HISS gives Sb_{Hf} in zircon-type HfSiO4 (N↑ − N↓ equivalent to 0 μB at q = -3 and 1 μB at q = -4) (remark: one charge is never the lowest (negative U); this method missed its lab check) a transition level ε(-3/-4) measured from the VBM of 7.43 eV and a transition level ε(-3/-4) measured down from the CBM of 0.78 eV.
ωB97M-V/SMD//B3LYP-D4 gives the fourth transition state in the aqueous cleavage of the Si-N bond of SiCl(OH)2-NHSiH3 (a cluster model of nitride with leftover Cl) by HF with H3PO4 (3 further explicit waters, etchant at 1 mol/L, its parts already together, associative path; at this point: Si-O breaks) a Wiberg index of the scissile Si–N bond to the leaving group of 0.50, a partial charge on the central Si from IAO population analysis of 1.73 e and an IAO-derived partial atomic charge on the N being displaced of -0.93 e.
RPBE on rescaled PBEsol geometries gives adsorbed Cl* on the (100) facet of TiN [Fm-3m, cubic] ((501) vicinal slab, no reconstruction, steps ∥ [010], terraces 10.5 Å across, 1 Cl/8.4 Å of step, mid-terrace adsorption with 1-fold bonding to terrace Ti) (remark: not checked against measurements) an energy relative to the most stable terrace site of 0.05 eV.
rev-vdW-DF2 predicts that the band of the Al-N stretch of NH2 bonded to Al (mixed with the motion of the slab's own bonds; the lower in wavenumber of 2 such; 5 modes per cell) at the reacting site before the step N-H* + HfCl4 → N-HfCl3* + HCl on NH2/H-terminated AlN(10-10) (one NH2 on each surface Al, one H on each surface N) (simulation cell of 0.9 nm²) (remark: not checked against measurements) has an out-of-plane IR intensity per cell of 0.0 km/mol.
HISS + transition-state theory with r2SCAN prefactors gives interstitial H in amorphous In-W-Zn-O with an In:W:Zn atomic ratio of 3:1:2 (sample #1, 155 atoms) (remark: a learned potential made the glass; the activation energy is too high, to judge by measurements on In-Ga-Zn oxides) a log₁₀ D_eff (cm² s⁻¹) at 100 °C, accounting for trapping in charge state -1, with the Fermi level at the conduction-band minimum of -20.7, a log₁₀ D_eff (cm² s⁻¹) at 200 °C, accounting for trapping in charge state -1, with the Fermi level at the conduction-band minimum of -16.5, a log₁₀ D_eff (cm² s⁻¹) at 300 °C, accounting for trapping in charge state -1, with the Fermi level at the conduction-band minimum of -13.9 and a log₁₀ D_eff (cm² s⁻¹) at 400 °C, accounting for trapping in charge state -1, with the Fermi level at the conduction-band minimum of -12.0.
RPBE predicts that Mo at the Σ3 (111)[1-10] symmetric tilt grain boundary (coherent twin) in fcc Ir (1.3 solute atoms per nm²) (remark: the same calculation in r2SCAN missed its lab check) has a segregation energy at the most favorable segregation site, referenced to the lowest-energy bulk Ir site (negative means segregation is favorable) of -0.07 eV.
DFT (r2SCAN) gives layered hexagonal phase of Al0.75Sc0.25N with zirconium on 6.25% of the cation sites and a compensating cation-vacancy concentration of 2.08% of those sites, constrained to stay flat (+3% biaxial strain relative to the wurtzite phase's (0001) plane, one Al32Sc12Zr3N48 SQS cell) (remark: not checked against measurements) a unit-cell parameter a of 3.377 Å and a c of 4.380 Å.
r2SCAN-D4/SMD//B3LYP-D4 gives the aqueous cleavage of the Si-N bond of Si(NHSiH3)2(NH2)-NHSiH3 (a cluster model of silicon nitride) by H2F3⁻ (3 further explicit waters, etchant at 1 mol/L, associative path) (remark: this method missed its lab check) a Gibbs free energy change from the isolated reactants to transition state 3 (silicon–nitrogen bond scission) at 25 °C of -11.6 kJ mol⁻¹ and a free energy of the product complex with respect to the isolated reactants at 25 °C of -85.3 kJ mol⁻¹.
HSE06 ΔSCF on r2SCAN+rVV10 geometries predicts that an O atom (in C2H3O2; bonded to C, and to Zr of the surface) of reacted acetic acid (split into C2H3O2 (on Zr) and H (on O)) on hydroxylated monoclinic ZrO2(001) surface (7.5 bridging OH/nm²) (adsorption density 0.93 nm⁻²) (remark: not checked against measurements; other products may be lower) has an O 1s core-level shift (CLS) from the line of O bound to C in gas-phase AcOH of -1.63 eV.
rev-vdW-DF2 gives an ordered monolayer of the amine C8H19N (R-NH2 → RNH2*, R = octyl) on clean Ag(111) (4.63 molecules/nm², 1 per cell) (remark: this kind of calculation missed its lab check) a monolayer height, measured from the uncoated surface's highest atom to the molecules' highest atom with H omitted of 10.8 Å.
hybrid DFT (HSE06) gives a regular C-C bond with added NH near the interface of SiO2 on the polar faces of 4H-SiC (model 4) (4H-SiC(0001) Si-face/SiO2, interface no. 1, 1.1 Å on the semiconductor side) (remark: one site in one model; a lower structure may be missing; the defect moves or rebonds away from this site; not checked against measurements) a passivation reaction energy (negative if exothermic) exchanging atoms with N2 molecules and H2 molecules (Fermi level at mid-gap of 4H-SiC) of 0.10 eV and a passivation reaction energy (negative if exothermic) from NH3, releasing H2 (Fermi level at mid-gap of 4H-SiC) of 1.21 eV.
PBE0-D3(BJ)/SMD//B3LYP-D4 with 12 explicit outer waters gives the aqueous equilibrium [Ce(H2O)8]³⁺ + C4H4O4²⁻ ⇌ [Ce(C4H4O4)(H2O)8]⁺ (ligand, in any protonation state: succinate) (remark: the same calculation in ωB97M-V/SMD missed its lab check; the method's mean absolute error on like measurements is 3.3 log units) a log K for binding at 25 °C of 5.2.
LAK on r2SCAN geometries predicts that a Zn atom (bonded to 3 O; 3.44 Å from the defect) at an O vacancy (charge 0; the missing O was bonded to 1 Ga and 3 Zn; nearest metals Zn at 1.5 Å, Ga at 1.7 Å, Zn at 2.2 Å, Zn at 2.2 Å and Zn at 3.3 Å) in a-Ga-Zn-O (cation ratio Ga:Zn = 1:2) (remark: such values missed their lab check; a learned potential made the glass) has a ⁶⁷Zn NQCC (C_Q) of 53.2 MHz.
harmonic transition-state theory on optB88-vdW//rev-vdW-DF2 predicts that the splitting of adsorbed Al(C2H5)2Cp into adsorbed Al(C2H5)Cp and adsorbed C2H5 on Al/Ni-terminated NiAl(110) (remark: the same calculation in rev-vdW-DF2 missed its lab check on barriers; an adsorbate's ring lies on the surface, and has nearly left its metal) has a log10 kf(200 °C) in s⁻¹ of 11.5, a log10 kf(300 °C) in s⁻¹ of 11.8 and a log10 kf(400 °C) in s⁻¹ of 12.0.
transition-state theory with Eckart tunneling on ωB97M-V//ωB97X-D3(BJ) gives the gas-phase abstraction Ti(CH3)Cl3 + Cl → Ti(CH2)Cl3 + HCl (remark: not checked against measurements) a log10 of the high-pressure-limit rate constant (cm³ molecule⁻¹ s⁻¹) at 100 °C of -12.2, a log10 of the high-pressure-limit rate constant (cm³ molecule⁻¹ s⁻¹) at 200 °C of -12.1, a log10 of the high-pressure-limit rate constant (cm³ molecule⁻¹ s⁻¹) at 300 °C of -12.0 and a log10 of the high-pressure-limit rate constant (cm³ molecule⁻¹ s⁻¹) at 400 °C of -11.9.
a collision-limit estimate on CCSD(T)//PBE0-D3(BJ) gives the gas-phase reaction InMeCl2 → InCl2 + Me (remark: not checked against measurements) a log10 of the upper limit to the high-pressure-limit rate constant (s⁻¹) at 200 °C of -11.4, a log10 of the upper limit to the high-pressure-limit rate constant (s⁻¹) at 300 °C of -6.3 and a log10 of the upper limit to the high-pressure-limit rate constant (s⁻¹) at 400 °C of -2.7.
r2SCAN+rVV10 gives a shorted capacitor of tetragonal (P4mm) BaTiO3 (001) between Pt(001) electrodes (17 cation planes thick, ending in TiO2, fcc Pt strained to fit the film, abrupt single-domain model, with Hf in place of all the outermost cations at its top interface, polarized toward the top interface, at the interface that the polarization points away from) (remark: not checked against measurements) a vertical distance between the outermost film cations and the electrode's surface plane of 2.17 Å, an interface-plane rumpling on the electrode side of 0.00 Å, an areal charge density σ of the nearer electrode half from Bader analysis of 0.53 e/nm², a Bader atomic charge averaged over the film's outermost O atoms of -1.14 e and a maximum vertical offset Δz of the film's O from its outermost cations (positive toward the electrode) of 0.06 Å.
HSE06-D3(BJ)//r2SCAN+rVV10 with a ωB97M-V cluster correction predicts that the etch step (*O)2SiF2 + HF(g) + NH3(g) → (*O)SiF3 + *OH + NH3(g) (HF breaking the Si-O back bond, with NH3 as the proton's relay; once the site has reacted with 1 HF) on a-SiO2 (1.4 free OH nm⁻²) (1.45 nm² slab cell, reaction at the Si with starting bonds of 1.58 and 1.58 Å to F and 1.59 and 1.60 Å to O, of which the 1.60 Å one is cleaved) (remark: r2SCAN+rVV10 missed its lab check on barriers; a better way to the gas may need less; a higher saddle may lie on the way; no saddle was found; one patch of a glass that a learned potential made; one site of one small amorphous model; the surface is metastable, as it has a lower form) has a barrier height above the first point on the reaction path of 1.02 eV.
r2SCAN ΔSCF predicts that the (V_{Te} + As_{Te}) complex in zincblende CdTe (charge +1, atom: As with 4 Cd at 2.54 to 2.61 Å, part of the defect) (remark: such values missed their lab check) has an As 3d BE shift referenced to the arsenic-on-tellurium defect with charge -1 of 0.60 eV, an initial-state term of ΔEB(As 3d) (reference: As on the Te site, defect charge -1) of 0.58 eV and a final-state contribution to the As 3d core-level shift relative to As on the Te site in charge state -1 of 0.02 eV.
B3LYP-D4/C-PCM gives the third transition structure of aqueous HF cleaving the In-O bond of In(OH)2(H2O)-OIn(OH)2(H2O) (In2O3 cluster model) with H3O⁺ present (3 further explicit waters, etchant at 1 mol/L, its parts already together, a path on which the metal first binds the new group; at this point: In-O breaks) an In-O bond distance (bond to the leaving group) of 2.594 Å and a magnitude of the imaginary wavenumber of 82 cm⁻¹.
DFT (r2SCAN) gives Pd at the Mo(110)/bcc Ta(110) coincidence interface (solute at the most open Mo position (substitutional), 0.63 nm² per solute, 9:8 matched surface cells, 19.5° in-plane twist, 1.1% and 1.1% strain on Ta) (remark: not checked against measurements; an idealized interface, with no sites tried inside the Ta; an atom of the conductor has entered the other material) a segregation energy ΔE_seg from a bulk Mo substitutional site (negative if bound) of -1.14 eV.
DD-r2SCAN gives the (F_{i} + S_{Ge}) complex in diamond-cubic Ge (N↑ − N↓ equivalent to 1 μB at q = 0 and 0 μB at q = -1) (remark: one charge is never the lowest (negative U); it has rearranged away from the named sites; such values missed their lab check) a lattice relaxation energy in charge state 0, starting from the relaxed structure of charge state -1 of 0.45 eV.
DD-RSH-CAM gives Mo_{i} in luzonite Ga0.75Al0.25As [P-43m, cubic] (alloy with an ordered atomic arrangement) (remark: a lower state may be missing; this method missed its lab check) a most positive stable charge state of 2 e and a lowest stable net charge of 0.00 e.
r2SCAN+rVV10 predicts that Al3 adsorbed on single-layer 1T-HfS2 (unreacted with the surface) (remark: this method missed its lab check; the heaped form may be barely stable, or a saddle; the flat form isn't level) has an energy of the heaped or upright form relative to the flat-lying form of 0.33 eV.
LAK on r2SCAN geometries gives an O atom (bonded to 3 Ga; 3.07 Å from the defect) at an O vacancy (charge 0; the missing O was bonded to 1 Ga and 3 Zn; nearest metals Zn at 1.6 Å, Ga at 1.6 Å, Zn at 1.8 Å, Ga at 3.0 Å and Zn at 3.0 Å) in amorphous Ga-Zn oxide (Ga:Zn = 1:1) (remark: such values missed their lab check; a learned potential made the glass) a ¹⁷O QCC (C_Q) of 5.42 MHz.
HSE06 ΔSCF on r2SCAN+rVV10 geometries gives a surface Ta atom (bonded to 5 O, and to S of the adsorbate; 3.8 Å below the adsorbate-free surface's top heavy atom) beside intact adsorbed EtSH on a-Ta2O5 (4.7 OH/nm²) (adsorption density 0.79 nm⁻²) (remark: its lab check passed, but had no case like this; one small patch, and a learned potential made the glass; the surface is metastable, as it has a lower form; less sure for a transition metal in a compound) a Ta 4f7/2 core-level shift with respect to the substrate line of -0.38 eV.
ωB97X-D3(BJ) gives the transition state of the gas-phase ligand exchange Ti(N(CH3)2)4 + SiH2Cl2 → TiH(N(CH3)2)3 + SiHCl2N(CH3)2 (2-step reaction in the singlet state, step 2) a magnitude of the imaginary wavenumber of 37 cm⁻¹ and a Hirshfeld charge of the first reactant fragment of 0.07 e.
r2SCAN with a full core hole gives an O atom (neighbours Ga at 1.93 Å (which has 6 O), In at 2.04 Å (6 O), In at 2.13 Å (5 O)) in amorphous In-Ga oxide (In:Ga = 1:5) (defect-free, quenched sample 7, 1 eV broadening, energy scale calibrated to ZnO's measured peak) (remark: not checked against measurements; a learned potential made the glass) an O K-edge absorption cross section at the 1st of 4 peaks of 0.58 Mb, an O K-edge XAS intensity at the top of peak 2 of 4 (as a cross section) of 0.79 Mb, a σ_peak (O K-edge XAS, peak 3 of 4) of 1.01 Mb and an O K-edge XAS peak cross-section (peak 4 of 4) of 0.35 Mb.
LAK on r2SCAN geometries predicts that a Zn atom (bonded to 4 O; 3.71 Å from the defect) at interstitial H (charge -1; as H on metal; nearest metals Ga at 1.6 Å, Ga at 1.6 Å, Ga at 2.5 Å, Ga at 3.1 Å and Ga at 3.3 Å) in amorphous In-Ga-Zn oxide (In:Ga:Zn = 1:4:1) (remark: such values missed their lab check; a learned potential made the glass; usually not the lowest form at this charge; includes a lasting rearrangement of the glass) has a ⁶⁷Zn NQCC (C_Q) of -24.3 MHz.
RPBE on r2SCAN geometries predicts that indium interstitial in amorphous Ta4N5 (initially placed in the largest voids and relaxed, averaged over sites) (remark: the same calculation in r2SCAN missed its lab check; a learned potential made the glass; other atoms move most in some hops; single hops understate the barrier to diffusion) has an energy barrier of the most facile single hop of 1.55 eV.
DFT (r2SCAN) predicts that Be on C's site next to a vacancy of C in C [Fd-3m] (net spin 1 μB at charge -1 and 2 μB at charge -2) has a ΔQ (-1/-2) of 0.55 amu^½ Å and a largest atom displacement on changing charge state, -1/-2 of 0.16 Å.
TASK predicts that As on Ga's site near the interface of HfO2 on GaAs(110) (7.1 Å into the GaAs from interface 2, the lower (110) face of GaAs against HfO2, at a site bonded to 4 As) (remark: one site in one model; shallow levels aren't counted) has a stable charge state at the VBM of GaAs of 2 e and a stable charge state for the Fermi level at the GaAs conduction band minimum of -2 e.